gallium nitride GaN, Ga-site Mn by DD-RSH-CAM (remark: less sure for a partly filled d or f shell; a charge may not be stable; this method missed its lab check) => double donor level (+2/+1) above E_v 0.27 eV, double donor level (+2/+1) below E_c 3.37 eV
baddeleyite-type HfO₂, Hf-site B, most favourable atomic arrangement for each defect charge by HSE06 (remark: not checked against measurements) => acceptor level (0/-1) above E_v 0.85 eV, dε(0/-1)/dP, referenced to the VBM 0 meV/GPa, shift per unit pressure of the (0/-1) trap depth measured from the conduction band edge, E_C − E_T 0 meV/GPa
B₄C in Cm, Fe interstitial by r2SCAN with HSE06 band edges (remark: a lower state may be missing; less sure for a partly filled d or f shell; the host's gap may be too narrow) => double acceptor level (-1/-2) above E_v 3.49 eV, double acceptor level (-1/-2) below E_c 0.31 eV
indium gallium zinc oxide InGaZnO₄ in P2/m, complex of Ga-site Sn and a missing O atom, ordered cation arrangement, at the O site with 1 Ga and 3 In nearest neighbours, mean distance 2.15 Å, net magnetization 0 μB in charge state +3 and 1 μB in charge state +2, metastable structure in charge state +2 by HISS (remark: one charge is never the lowest (negative U); the pair isn't bound at some charges; this method missed its lab check) => triple donor level (+3/+2) above E_v 2.29 eV, triple donor level (+3/+2) below E_c 1.75 eV
sinoite (Si₂ON₂), H interstitial by DD-RSH-CAM (remark: a lower state may be missing; the host's gap may be too wide; this method missed its lab check) => transition level (+1/-1) above E_v 4.86 eV, transition level (+1/-1) below E_c 3.25 eV
3C-SiC in F4̄3m, C-site Be by HSE06 (remark: a charge may not be stable) => transition level (+4/+3) above E_v 0.80 eV, transition level (+4/+3) below E_c 1.43 eV, triple donor level (+3/+2) above E_v 0.86 eV, triple donor level (+3/+2) below E_c 1.37 eV, double donor level (+2/+1) above E_v 1.22 eV, double donor level (+2/+1) below E_c 1.01 eV
magnesium oxide MgO, O-site B by DD-RSH-CAM (remark: the host's gap may be too wide) => transition level (+4/+3) above E_v 3.18 eV, transition level (+4/+3) below E_c 5.35 eV, transition level (+3/0) above E_v 4.95 eV, transition level (+3/0) below E_c 3.58 eV, acceptor level (0/-1) above E_v 6.27 eV, acceptor level (0/-1) below E_c 2.26 eV
monoclinic ZrO2 in P21/c, Re on Zr's site, net spin 0 μB at charge +3 and 1 μB at charge +2 by r2SCAN (remark: this method missed its lab check) => triple donor level (+3/+2) above E_v 0.94 eV, triple donor level (+3/+2) below E_c 3.22 eV